## Li₂TeCl₆ (P3̄1m, no. 162)
r²SCAN+rVV10 results
ρ_calc: 2.97 g cm⁻³
E_hull (compound itself excluded from the hull): 49 meV atom⁻¹
cohesive energy: 2.86 eV per atom

## Ta₂MgLiN₄ (I4̄m2, no. 119)
DFT (r2SCAN) results
ρ_calc: 9.34 g cm⁻³
E_hull (compound itself excluded from the hull): 44 meV atom⁻¹
cohesive energy: 6.07 eV per atom
density of states at the Fermi energy: 0.26 per eV per atom

## ZrGeTe3 (R-3)
r²SCAN+rVV10 results
ρ_calc: 5.99 g cm⁻³
E_hull (compound itself excluded from the hull): 97 meV atom⁻¹
cohesive energy: 4.07 eV per atom
density of states at the Fermi energy: 0.42 per eV per atom

## SnSiO₃ (R3̄, no. 148)
r²SCAN+rVV10 results
ρ_calc: 4.86 g cm⁻³
E_hull (compound itself excluded from the hull): 50 meV atom⁻¹
cohesive energy: 5.73 eV per atom

## RhMg₂Ge (F4̄3m, no. 216)
DFT (r2SCAN) results
ρ_calc: 5.95 g cm⁻³
E_hull (compound itself excluded from the hull): 227 meV atom⁻¹
cohesive energy: 3.48 eV per atom
density of states at the Fermi energy: 0.42 per eV per atom

## CrBaTeO₆ (C2, no. 5)
DFT (r2SCAN) results
ρ_calc: 5.16 g cm⁻³
E_hull (compound itself excluded from the hull): 30 meV atom⁻¹
cohesive energy: 4.81 eV per atom

## Co₃Ge₂ (R3̄m, no. 166)
DFT (r2SCAN) results
ρ_calc: 8.24 g cm⁻³
E_hull (compound itself excluded from the hull): 59 meV atom⁻¹
cohesive energy: 4.41 eV per atom
density of states at the Fermi energy: 0.38 per eV per atom

## ZrSe3 (P21/m)
r²SCAN+rVV10 results
ρ_calc: 5.66 g cm⁻³
E_hull (compound itself excluded from the hull): -62 meV atom⁻¹
cohesive energy: 4.76 eV per atom

## BABF (BaAl(BO₃)F₂) (P6₃/m, no. 176)
DFT (r2SCAN) results
ρ_calc: 4.47 g cm⁻³
E_hull (compound itself excluded from the hull): -21 meV atom⁻¹
cohesive energy: 6.21 eV per atom

## PtTi₁₅Si₁₆ (Cm, no. 8)
DFT (r2SCAN) results
ρ_calc: 4.80 g cm⁻³
E_hull (compound itself excluded from the hull): 62 meV atom⁻¹
cohesive energy: 5.44 eV per atom
density of states at the Fermi energy: 0.39 per eV per atom

## SnHgSe (Cmme, no. 67)
HSE06+D3 results
ρ_calc: 8.74 g cm⁻³
E_hull (compound itself excluded from the hull): 53 meV atom⁻¹

## Ga₃NaGe (I4mm, no. 107)
r²SCAN+rVV10 results
ρ_calc: 5.07 g cm⁻³
cohesive energy: 3.00 eV per atom
density of states at the Fermi energy: 0.164 per eV per atom

## Y4Sb3Se (Cmmm)
DFT (r2SCAN) results
ρ_calc: 5.83 g cm⁻³
E_hull (compound itself excluded from the hull): 5 meV atom⁻¹
cohesive energy: 4.90 eV per atom
density of states at the Fermi energy: 0.24 per eV per atom

## Pd₂₀Na₃P₆ (Fm3̄m, no. 225)
DFT (r2SCAN) results
ρ_calc: 8.98 g cm⁻³
E_hull (compound itself excluded from the hull): -17 meV atom⁻¹
cohesive energy: 4.17 eV per atom
density of states at the Fermi energy: 0.38 per eV per atom

## Tb2Mg (I4/mmm)
r²SCAN+rVV10 results
ρ_calc: 6.57 g cm⁻³
E_hull (compound itself excluded from the hull): 8 meV atom⁻¹
density of states at the Fermi energy: 0.93 per eV per atom

## Sn₃NiSr (I4mm, no. 107)
DFT (r2SCAN) results
ρ_calc: 6.80 g cm⁻³
cohesive energy: 3.68 eV per atom
density of states at the Fermi energy: 0.342 per eV per atom